When the (010) face of orthorhombic Mn2FeGe3 [Cmmm] (a half-occupied layer of FeGe termination above Ge) is calculated with r²SCAN, the local moment on the iron atoms nearest the surface is 2.50 Bohr magnetons.

When the (010) face of mullite-type Bi2Fe2Ga2O9 (Bi termination above 2 O and Ga) is calculated with r²SCAN+U, the local moment on the iron atoms nearest the surface is 3.93 Bohr magnetons.

When the (11-1) face of monoclinic Ba4ErRu3O12 [Cm] (BaO termination above BaO3) is calculated with r²SCAN (remark: 4f moments left out), the local moment on the ruthenium atoms nearest the surface is 1.15 Bohr magnetons.

When the (010) face of orthorhombic LaFe2Al8 [Pbam] (Al termination above LaAl) is calculated with r²SCAN, the local moment on the iron atoms nearest the surface is 2.05 Bohr magnetons.

When the (101) face of tetragonal V7Sn [I4/mmm] (a half-occupied layer of Sn termination above V) is calculated with r²SCAN, the local moment on the vanadium atoms nearest the surface is 1.72 Bohr magnetons.

We ran r²SCAN on the (101) face of orthorhombic Rb2Co3S4 [Ibam] (S termination above S) and found that its local moment on the cobalt atoms nearest the surface is 2.01 Bohr magnetons.

We ran r²SCAN on the (01-12) face of rhombohedral Cr3N2 [R-3c] (a half-occupied layer of Cr termination above N) and found that its local moment on the chromium atoms nearest the surface is 2.53 Bohr magnetons.

We ran r²SCAN+U on the (100) face of triclinic Rb2Ni(H2P2O7)2·2H2O [P-1] (O termination above H) and found that its local moment on the nickel atoms nearest the surface is 1.74 Bohr magnetons.